| compound | space group | case | functional | remark | result |
|---|---|---|---|---|---|
| 4H-SiC | P63mc | F on C's site next to a vacancy of Si, in its lowest form at each charge | HSE06 | it may have changed its form; not checked against measurements | strain-induced shift in formation energy under +2% in-plane biaxial strain on (001), charge state q = 0 -306 meV |
| low quartz (silica) | - | H<sub>i</sub>-C<sub>O</sub> associate, energetically preferred configuration in each charge state | HSE06 | it may have changed its form; not checked against measurements | formation enthalpy change of the defect in charge state +1 with +2% equibiaxial strain in the (001) plane, Fermi energy at the valence-band edge -2 meV |